DFT results

Ta2ReCo [Fm-3m]
functional: DFT-r2SCAN
compression modulus: 250 GPa

monoclinic AlNbCl₈ [C2/c]
functional: r²SCAN+rVV10
shear modulus: 10 GPa
Young's modulus E: 26 GPa

monoclinic Al₂O₃ [C2/c]
functional: DFT-r2SCAN
compression modulus: 195 GPa
measured: Al2O3 (corundum, R-3c): bulk modulus 253 GPa (adiabatic)

CdZnMn2Te4 [P-42m]
functional: r²SCAN+rVV10
ρ: 5.34 g/cc
signed distance to the hull of all other phases (positive above): 20 meV per atom
cohesion energy: 3.02 eV per atom

trigonal K₂Mg₃Mo₆O₁₆ [P3̄m1]
functional: DFT-HSE06
theoretical direct gap E_g^dir: 2.82 eV

rock salt TaN
functional: r²SCAN+rVV10
ρ: 15.34 g/cc
cohesion energy: 7.62 eV per atom
density of states at the Fermi level: 0.361 per eV per atom
measured: density 15.6 g/cm³ (δ, fcc); TaN (hexagonal, P-62m): cohesive energy 7.8 eV per atom (atomization enthalpy at 298 K, thermochemical cycle)

monoclinic Ta₂FeOsAl₂ [P2₁/m], (121̄) surface plane
functional: DFT-r2SCAN
surface energy: 2.72 J m⁻²

rhombohedral Zn₄Se₃S [R3m], (112̄0) surface plane
functional: DFT-r2SCAN
ionisation energy: 6.03 eV